First-principles data

At the ωB97X-D3(BJ) level, gaseous MnI2 (name: manganese diiodide) shows a harmonic frequency ω_1 (of 4 modes, lowest first) of 53 cm⁻¹, a harmonic frequency ω_2 (of 4 modes, lowest first) of 53 cm⁻¹, a harmonic frequency ω_3 (of 4 modes, lowest first) of 156 cm⁻¹ and a harmonic frequency ω_4 (of 4 modes, lowest first) of 359 cm⁻¹.
At the DFT (PBEsol) level, F interstitial at the Σ3 (112)[1$\bar{1}$0] symmetric tilt grain boundary in CsCl-type NiAl (area per solute atom of 0.80 nm²) (remark: not checked against measurements) shows a Δ(2γ_int) per solute atom in the Rice-Wang model, solute at its most stable site on either fracture surface (negative = embrittling) of -3.76 eV.
According to r²SCAN+rVV10, the reaction OH(surface) + HBr(g) → Br(surface) + H2O(g) on hydroxylated (010) face of beta-Ga$_{2}$O$_{3}$, originally bearing 5.8 terminal and 5.8 bridging OH per square nanometer, of which 8.7 per square nanometer are replaced by bromine (cell area 1.37 nm²) (remark: not checked against measurements; a rebuilt layer, which a real surface needn't reach) has a cumulative average reaction energy up to this coverage, starting from zero of -0.21 eV and a mean ΔE$_{rxn}$ from 5.8 nm⁻² up to this coverage of 0.30 eV.
At the r²SCAN+rVV10 level, a 5-layer stack of BN in Ab Bc Ab Ca Ac stacking (sites lettered from the bottom, anions in capitals) (remark: not checked against measurements) shows a mean electrostatic potential at the atomic positions in layer 5 referenced to that in layer 4 (bottom layer counted first) of -27.0 mV and an interlayer electron transfer from layer 4 up to layer 5 of 0.15 ×10¹² cm⁻².
According to ωB97M-V//r²SCAN+rVV10, SF4 adsorbed on hydroxylated monoclinic HfO2(-111), with 2.3 terminal OH and 2.3 bridging OH per nm² (coverage 0.76 per nm², reacted: split into SF3 (on O) and F (on Hf), 1 S-F bond opened) (remark: not checked against measurements; other products may be lower) has a reactive adsorption energy from the gas (negative if exothermic) of -1.57 eV.
At the harmonic transition-state theory on optB88-vdW//rev-vdW-DF2 level, HBr* + O* → OH* + Br* on Mo(110) (remark: the same calculation in rev-vdW-DF2 missed its lab check on barriers) shows a log10 of the forward rate constant in s⁻¹ at 200 °C, per site at unit coverages of 12.0, a log10 of the forward rate constant in s⁻¹ at 300 °C, per site at unit coverages of 12.1, a log10 of the forward rate constant in s⁻¹ at 400 °C, per site at unit coverages of 12.1 and a log10(k$_{rev}$/s⁻¹) at 300 °C, per site at unit coverages of 1.1.
At the r²SCAN+rVV10 level, the reaction OH* + aniline → NHPh* + H2O on hydroxylated m-ZrO$_{2}$($\bar{1}$11) surface (4.5 bridging OH/nm²) (supercell area of 1.33 nm²) shows a zero-point correction to the activation energy measured from the separated reactants of -0.08 eV.
At the HSE06 ΔSCF on r²SCAN geometries level, an In atom (with a share of the trapped electrons; neighbours O at 2.10, 2.20 and 2.29 Å; nearest metal In at 2.74 Å; 4.5 Å from the defect) at interstitial H (charge -1; as a hydroxyl; nearest metals Zn at 2.6 Å, In at 2.7 Å, In at 2.7 Å, Ga at 3.0 Å and Ga at 3.3 Å) in underdense amorphous InGaZnO$_{4}$ of density 5.24 g/cm³ (remark: not checked against measurements; a learned potential made the glass; metals trap two of the electrons, and in HSE06 such forms are almost never as stable as charge +1; includes a lasting rearrangement of the glass; without the cell's charged background, about 0.2 eV higher per unit of positive charge) shows a XPS chemical shift ΔE$_{b}$ of the In 3d level relative to its mean in the defect-free film of -0.61 eV.
According to LAK on r²SCAN geometries, an In atom (bonded to 6 O at 2.17 to 2.28 Å) in amorphous indium-zinc oxide (1:1 In:Zn) (defect-free, melt-quenched sample 2) (remark: such values missed their lab check, which had only other elements; a learned potential made the glass) has a ¹¹⁵In quadrupolar coupling constant C_Q of -139 MHz.
At the DFT (r2SCAN) level, the ($\mathrm{v_{O}}$ + $\mathrm{H_{i}}$) complex in orthorhombic Si$_{2}$N$_{2}$O (Cmc2$_{1}$, orthorhombic) (net charge -1 e) shows a Bader effective charge of an individual N atom at a distance of 3.0 Å from the defect center of -2.26 e, a Bader effective charge of an individual Si atom at a distance of 3.1 Å from the defect center of 3.12 e, a Bader effective charge of an individual N atom at a distance of 3.2 Å from the defect center of -2.31 e, a Bader effective charge of an individual O atom at a distance of 3.3 Å from the defect center of -1.64 e, a Bader effective charge of an individual Si atom at a distance of 3.4 Å from the defect center of 3.12 e and a Bader effective charge of an individual N atom at a distance of 3.4 Å from the defect center of -2.31 e.
According to LDA on r²SCAN geometries, 1/3[$\bar{1}$2$\bar{1}$0](10$\bar{1}$0) slip in hexagonal GaN (P6$_{3}$mc, hexagonal) (d = 1.84 Å between the planes either side of the cut, n$_{h}$ = 10×10²⁰ cm^-3) (remark: not checked against measurements) has an unstable stacking energy, atoms relaxed only perpendicular to the fault plane of 2460 mJ/m².
According to DFT (LDA), a perovskite cell of 4 SrTiO$_{3}$ units with 1 of its strontium atoms replaced by barium ((001)-oriented film under 0% biaxial strain, space group Pm, pseudocubic axes with a ≤ b) (remark: not checked against measurements; for one orientation of the dopants; its symmetry isn't settled) has an a of 3.879 Å, a b-axis length of 3.879 Å, a c-axis lattice constant of 3.878 Å, a volume per f.u. of 58.36 Å³ and a mean octahedron–anion–octahedron bond angle of 176.8 °.
At the RPBE + defect scattering theory level, $\mathrm{Nb_{Ru}}$ in hexagonal Ru (P6$_{3}$/mmc, hexagonal) shows an average residual resistivity per at.% over crystal directions, dilute limit of 2.58 μΩ cm per at.%.
At the r²SCAN on r²SCAN+rVV10 geometries level, the reaction B-C + H2O → B-OH + H-C of one molecule with one B-C bond in amorphous SiBCN with 8% H (modelled as Si28B24N54C8H10) (at one 1.55 Å bond picked as typical, with the attacked B bonded to 2 N and 1 C, and the leaving C to 2 B and 2 Si at angles of 99°, 111° and 118° to the bond) (remark: the same calculation in r2SCAN+rVV10 missed its lab check on reaction energies; the glass is a bond-switching model; this glass's gap and easiest reactions may be those of defects) shows a ΔE$_{rxn}$ (vs. free molecule + empty glass, negative = favourable) of 0.01 eV.
According to DFT (r2SCAN), a Ga atom (bonded to 4 O; 3.67 Å from the defect) at interstitial H (charge +1; as a hydroxyl; nearest metals Zn at 2.5 Å, Zn at 2.5 Å, Zn at 2.5 Å, Ga at 3.2 Å and Ga at 3.2 Å) in amorphous In-Ga-Zn oxide (In:Ga:Zn = 1:2:1) (remark: such values missed their lab check; a learned potential made the glass; the sign means little, as η is near 1) has a ⁷¹Ga C_Q of 12.4 MHz and an EFG asymmetry parameter η of 0.94.
According to rev-vdW-DF2, the band of the wag of H bonded to two Si (mixed with the rock of SiH2 bonded to Ge and Si; wag of SiH2 bonded to Si; one mode per cell) at the reacting site after the step Si2H6(g) → Si2H5* + H* (at the two atoms of one dimer (bare Si and bare Ge)) on silicon (001) (clean, 2x1 reconstruction) (simulation cell of 2.4 nm²) (remark: not checked against measurements; the product may have lower forms) has an integrated IR absorption intensity per cell, polarised along the surface normal of 2.1 km/mol.